crystal	space group	system	method	result
Cr₂FeAl	Pmmm	biaxial ε∥ = +2.4%, (001) plane	DFT (r2SCAN)	N(E) within ~0.2 eV of EF 0.626 states/eV per atom; Fermi velocity averaged over the Fermi surface 2.593 10⁵ m/s; near-EF spin polarization -62.69 %; largest local magnetic moment (spin contribution) 2.776 Bohr magnetons; energy difference ΔE with respect to the unstrained lattice 19.19 meV atom⁻¹; ⟨σ∥⟩ (tension positive) 1.777 GPa
Sc₂InGaO₆	P3̄m1	-	hybrid DFT (HSE06)	volume 12.2 Å³/atom